| Compound | Symmetry | System | Theory | Remark | Result |
|---|---|---|---|---|---|
| TiSi₂ (titanium disilicide) | #70 | stoichiometric crystal, with a the shortest axis and c the longest | r2SCAN + transition-state theory with r2SCAN vibrations | this method missed its lab check on diffusion in compounds; leaves out a mechanism that could be faster; a lower path may exist | activation energy for net-transport (not tracer) diffusion of Si along the b axis at 300 °C 2.75 eV; lg D of Si parallel to b at 100 °C, mass-transport diffusivity rather than tracer diffusivity, D in cm² s⁻¹ -37.6; lg D of Si parallel to b at 300 °C, mass-transport diffusivity rather than tracer diffusivity, D in cm² s⁻¹ -24.6; lg D of Si parallel to b at 400 °C, mass-transport diffusivity rather than tracer diffusivity, D in cm² s⁻¹ -21.0; pre-exponential factor of the net-transport (non-tracer) diffusion coefficient of Si along the b axis 0.4 cm²/s; b-axis diffusion activation volume of Si for net transport, not tracer diffusion 0.52 atomic volumes |
| Si(111) capped by a monolayer of H, one on each topmost Si | - | etch step (*Si)3SiH + H2O(g) + H2O(g) → (*Si)2SiH(OH) + *SiH + H2O(g) (H2O breaking the Si-Si back bond, with a second H2O as the proton's relay), 1.15 nm² cell | ωB97M-V//r2SCAN+rVV10 with a CCSD(T) cluster correction | r2SCAN+rVV10 missed its lab check on barriers | intrinsic barrier from the adsorbed state 2.67 eV; transition-state energy relative to the separated reactants 2.22 eV; reverse activation energy from the adsorbed products 2.39 eV |
| amorphous oxide of In and Ga in the atomic ratio 1:5 | - | Ga atom (bonded to 4 O; 3.58 Å from the defect) at an O vacancy holding one H (charge -1; as H on metal; the missing O was bonded to 3 Ga; nearest metals Ga at 2.1 Å, Ga at 2.2 Å, Ga at 2.3 Å, Ga at 3.1 Å and Ga at 3.7 Å) | DFT-r2SCAN | not checked against measurements; a learned potential made the glass; metals trap two of the electrons, and in HSE06 such forms are almost never as stable as charge +1; includes a lasting rearrangement of the glass; without the cell's charged background, about 0.2 eV higher per unit of positive charge; with the core hole its sign may differ | Ga 1s BE shift (initial state only) vs. mean Ga BE of the defect-free film 0.03 eV; initial-state Ga 1s core-level binding energy shift relative to the same atom in the defect-free structure 0.10 eV |
| gas-phase dissociative electron attachment e⁻ + Mo(NtBu)2(NMe2)2 → Mo(NtBu)(NMe2)2 + NtBu⁻ | - | - | ωB97M-V//ωB97X-D3(BJ) | not checked against measurements; a ground state's spin is unsure | thermochemical reaction threshold ΔE(0 K) 4.41 eV |
| single gas-phase pair of neutral Li and V atoms | - | lowest electronic state found, relative to the separate atoms | scalar-relativistic LDA | not checked against measurements | two-body interaction energy at 0.3 Å separation 691.6 eV; two-body interaction energy at 0.35 Å separation 472.9 eV; two-body interaction energy at 0.4 Å separation 333.6 eV; two-body interaction energy at 0.45 Å separation 242.6 eV; two-body interaction energy at 0.5 Å separation 181.3 eV; two-body interaction energy at 0.6 Å separation 108.0 eV |
| one S atom filling a monovacancy 0.7 Å beneath the Ru(10-10) surface | - | S relaxes off the site | BEEF-vdW on rescaled rev-vdW-DF2 geometries | the same calculation in rev-vdW-DF2 missed its lab check on pure metals | incorporation energy of S in place of Ru (vs. gaseous H₂S less H₂ for S, crystalline Ru for the removed atom) -1.05 eV; impurity segregation energy, E(this site) − E(same site type 4.6 Å deep) -3.09 eV |
| Ni (nickel) | #225 | lattice vacancy (V(Ni)) | DFT-PBEsol | the same calculation in RPBE missed its lab check | isotropic elastic dipole (positive for lattice expansion) -5.4 eV |
| TiC (titanium carbide) | #225 | Cu substitutional on C (Cu(C)), rich limits set by the pure elements or spontaneous vacancies, ignoring other compounds | DFT-r2SCAN | not checked against measurements | Cu impurity formation energy in the Ti-rich limit, referenced to bulk Cu 2.67 eV; Cu impurity formation energy in the C-rich limit, referenced to bulk Cu 3.47 eV |
| isolated Se⁰–Se⁰ atom pair | - | lowest electronic state found, spin-unrestricted | scalar-relativistic r2SCAN | - | ⟨S^2⟩ at 0.6 Å separation 6.01; ⟨S^2⟩ at 0.7 Å separation 2.02; ⟨S^2⟩ at 0.8 Å separation 2.01; ⟨S^2⟩ at 0.9 Å separation 2.01; ⟨S^2⟩ at 1 Å separation 2.01; ⟨S^2⟩ at 1.1 Å separation 2.01 |
| SnH₃(CF₃)(g) dissociating to SnH₃(g) and CF₃(g) | - | - | B2GP-PLYP-D3(BJ)//ωB97X-D3(BJ) | not checked against measurements | bond dissociation energy at 0 K 2.81 eV |
| Cl-Ge(111) surface with each top Ge atom singly terminated | - | etch step (*Ge)3GeCl + H2O(g) + H2O(g) → (*Ge)3Ge(OH) + HCl(g) + H2O(g) (H2O replacing Cl, with a second H2O as the proton's relay), 1.25 nm² cell | HSE06-D3(BJ)//r2SCAN+rVV10 | its k-points omit Γ, so the gap may be too wide | slab LUMO energy vs. vacuum after reaction, with any gas-phase product removed -4.75 eV |
| the gas-phase dissociative electron attachment e⁻ + SiHClBr → SiClBr⁻ + H | - | - | CCSD(T)//ωB97X-D3(BJ) | not checked against measurements | thermochemical reaction threshold ΔE(0 K) 0.68 eV |
| gas-phase reaction MgCp2(NH3) → MgCp2 + NH3 | - | - | a collision-limit estimate on ωB97M-V//PBE0-D3(BJ) | not checked against measurements | common logarithm of an upper bound on the high-pressure-limit rate constant in s⁻¹ at 200 °C 11.9; common logarithm of an upper bound on the high-pressure-limit rate constant in s⁻¹ at 300 °C 12.6; common logarithm of an upper bound on the high-pressure-limit rate constant in s⁻¹ at 400 °C 13.1 |
| Al on Ga's site with added F near the interface of amorphous Al2O3 on amorphous InGaZnO4 | - | 0.4 Å into the amorphous InGaZnO4 from interface 1 | DFT-HSE06 | one site in one model | net spin moment of the cell at charge -1 0.00 μB |
| a-SiO₂ slab with 4.1 surface OH per nm² | - | (cyclopentadienyl)tris(dimethylamido)zirconium adsorbed, 1.45 nm² cell, gas at 10 Pa | transition-state theory on optB88-vdW//r2SCAN+rVV10 | not checked against measurements; one patch of a glass that a learned potential made; the slab has a lower form | log10(θ) at adsorption-desorption equilibrium for the intact molecule, 250 °C, reactions ignored -3.4 |
| amorphous HfO2 with 6.7 OH per nm² | - | methoxo(methyl)bis(methylcyclopentadienyl)hafnium adsorbed on a full inhibitor layer of acetic acid (bound by AcOH + OH* → C2H3O2* + H2O; 6.7 per nm²), 1.19 nm² cell, gas at 10 Pa | transition-state theory on ωB97M-V//r2SCAN+rVV10 | not checked against measurements; one patch of a glass that a learned potential made; with estimated vibrations | log10(θ) at adsorption-desorption equilibrium for the intact molecule, 250 °C, reactions ignored -5.9 |
| Cu_4 cluster on the clean α-MoO₃(010) surface | - | lowest form found, unreacted with the surface | DFT-PBEsol | the same calculation in r2SCAN+rVV10 missed its lab check; may include a change of the surface itself | energy gain per atom on clustering of isolated adatoms (positive if clustering is favorable) 0.13 eV; E_form per atom (vs. bulk metal) 0.95 eV; per-atom atomization energy of the supported cluster, to free atoms and the bare surface 3.13 eV; fragmentation energy, N → 2 + 2 atoms, both fragments adsorbed -0.05 eV |
| CH₃I* → CH₃* + I* on Co(0001) | - | - | rev-vdW-DF2 | not checked against measurements | ΔE of reaction with adsorbates at infinite separation -1.64 eV |
| Co at the Σ11 (113)[1-10] symmetric tilt grain boundary of fcc Ir | - | substituting for Ir 2.3 Å from the boundary plane, one solute atom per 0.86 nm² | DFT-r2SCAN | this method missed its lab check | E_seg vs. substitutional solute in bulk Ir (E_seg < 0: segregation favored) 0.04 eV |
| amorphous InGaZnO4 (cooled at 3 K/ps) | - | Ga atom (bonded to 4 O; 2.83 Å from the defect) at interstitial H (charge -1; as H on metal; nearest metals In at 1.8 Å, Ga at 2.1 Å, Ga at 2.6 Å, Ga at 2.8 Å and Ga at 2.8 Å) | LAK on r2SCAN geometries | such values missed their lab check; a learned potential made the glass; usually not the lowest form at this charge; includes a lasting rearrangement of the glass; the sign means little, as η is near 1 | ⁷¹Ga quadrupole coupling constant (C_Q) -10.1 MHz |
| sinoite (disilicon dinitride oxide) | - | migration of the Ge interstitial, path: the lowest for long-range travel along one line, charge +2 | DFT-r2SCAN | not checked against measurements | minimum eigenvalue of ΔP_ij = P_ij(saddle) − ⟨P_ij(ground state)⟩, averaged over orientations, P being the elastic dipole tensor (positive for expansion) -0.8 eV; intermediate principal value of the saddle-point elastic dipole tensor relative to the orientation-averaged ground state (positive = expansive) -0.8 eV; max. principal value of the migration dipole tensor, transition state minus orientational average of the ground state (> 0 for expansion) 10.2 eV |
| Li/1T-PtS₂ monolayer with one upper-face S monovacancy (one Li atom, no substrate) | - | where it lands from above, in a periodic sheet of 47 atoms | r2SCAN+rVV10 | - | HOMO energy relative to the vacuum level on the atom's side -5.18 eV; lowest unoccupied level relative to vacuum on the atom side -4.69 eV |
| Lu-doped wurtzite AlN with Lu on 33.3% of cation sites | - | (0001) film at +2% biaxial strain, one quasi-random Al32Lu16N48 cell, single domain | DFT-PBEsol | not checked against measurements | elastic constant C11 254 GPa; elastic constant C12 124 GPa; elastic constant C13 121 GPa; elastic constant C33 176 GPa; elastic constant C44 97 GPa |
| N_O in amorphous In-Ga-Zn-O (In:Ga:Zn = 2:2:1) | - | at an O site originally bonded to Ga at 1.93 Å, In at 2.09 Å, Zn at 2.15 Å, In at 2.15 Å | DD-PBE0 | a learned potential made the glass; not checked against measurements, and a related check on crystals missed; one site in one model | transition level (+/-) below E_c 1.21 eV; transition level (+/-) above E_v 2.25 eV |